Computed values

With r2SCAN, we obtain for Li3CeSb2 (P-3m1, #164) an electron effective mass in the ab plane of 0.38 m_e and a c-axis electron effective mass of 0.49 m_e. Calculations on MgNiCo2O6 (P-1) with r²SCAN+U yield a first-neighbor distance r(Co–O) of 1.79 Å, a first-neighbor distance r(Ni–O) of 2.03 Å and a first-neighbor distance r(Mg–O) of 2.05 Å. Calculations on NiFeSnO4 (Imma, #74) with r²SCAN+U yield a theoretical smallest direct gap of 1.20 eV and a theoretical band gap in the presence of spin-orbit coupling of 1.07 eV. With r2SCAN, we obtain for ZrTi2Fe (P4/mmm) a hyperbolic bandwidth of 0.00 eV and an average imaginary part of the interband relative permittivity (800–2500 nm) of 41. With r²SCAN+rVV10, we obtain for Sr2AgZrSe5 (Cmc21) a worst-axis ρ0λ of 334 ×10⁻¹⁶ Ω m². With r2SCAN, we obtain for Nb2AuAl3 (P63/mmc, #194) an average Bader volume per Nb atom of 17.5 Å³, an average Bader volume per Au atom of 28.0 Å³ and an average Bader volume per Al atom of 9.8 Å³. With HSE06, we obtain for Ba5As2 (C2/c) a max abs(m) in Ba atomic spheres of 0.14 μB. Calculations on TaAl2 (Pnma, #62) with r2SCAN yield an electronic density of states N(EF) with SO coupling of 0.41 per eV per atom and a spin-orbit-corrected cohesive energy E_coh of 5.21 eV atom⁻¹. Calculations on LuGaSe2 (R-3m) with r²SCAN+rVV10 yield an energy above the ground-state hull of 134 meV per atom, a cohesive energy (E_coh) of 4.60 eV atom⁻¹ and a theoretical density of 6.69 g/cm³. With r2SCAN, we obtain for Sc2Cu3 (Cmce, #64) a 450 nm reflectance of 43 %, a 550 nm reflectance of 53 %, a 633 nm reflectance of 63 % and a 650 nm reflectance of 64 %. Calculations on HfZr2Pd4P4 (Pm, #6) with r2SCAN yield a stiffness coefficient c46 of -0.9 GPa. Calculations on EuSbO2Br (Cmcm) with r2SCAN yield a number of 5d electrons per europium atom in filled states of 0.9, a DOS-weighted average of E − E_VBM over occupied Eu 5d states of -5.87 eV, a number of 4f electrons per europium atom in filled states of 7.0, a DOS-weighted average of E − E_VBM over occupied Eu 4f states of -0.08 eV, a number of 5s electrons per antimony atom in filled states of 1.5 and a DOS-weighted average of E − E_VBM over occupied Sb 5s states of -9.27 eV. With r²SCAN shifted to the HSE06 gap, we obtain for Nb2Pt3S8 (Pbam, #55) a zero-frequency electronic refractive index of 3.45, an ε_inf of 11.9, an optical constant n at 589 nm of 3.37, a birefringence in the long-wavelength limit of 0.198, an optical birefringence at 589 nm of 0.224 and a direct absorption edge (α = 1 μm⁻¹) of 1.22 eV. Calculations on La6In5Bi (Immm, #71) with r2SCAN yield a number of 5p electrons per indium atom in filled states of 2.0, a normalized first moment of the occupied In 5p projected density of states about EF of -1.52 eV, a number of 6s electrons per bismuth atom in filled states of 1.6, a normalized first moment of the occupied Bi 6s projected density of states about EF of -11.04 eV, a number of 6p electrons per bismuth atom in filled states of 3.4 and a normalized first moment of the occupied Bi 6p projected density of states about EF of -2.59 eV. Calculations on ScMgCu2 (P63/mmc, #194) with r2SCAN yield a mean atomic volume of 17 A^3/atom. With r2SCAN, we obtain for Cu2MgO4 (Fd-3m) a ΔHf of -1.3 eV atom⁻¹.